Formula  Symmetry  Case  Theory  E_f [eV atom⁻¹]  measured
TiRhAlO₅  P2/c, #13  spin-restricted  r2SCAN+U  -2.57  -
AlK₃Sb₂  Ibam, #72  -  r2SCAN+rVV10  -0.56  -
MoHf  Pm3̄m, #221  -  r²SCAN  0.06  -
vanadium(V) oxide  P2₁/m, #11  spin-restricted  r2SCAN+rVV10  -2.48  V2O5 (Pmmn): formation enthalpy = -373 kcal/mol (298 K)
GaY₂P₃  Pmn2₁, #31  -  r2SCAN+rVV10  -1.38  -
ordered Hg₀.₆Cd₀.₄Te  P3m1, #156  -  r2SCAN+rVV10  -0.30  -
Sr3GaO2  Pmmn  -  r²SCAN  -2.10  -
Ti₄GaSbO₁₂  Fdd2, #43  -  r2SCANh  -2.84  -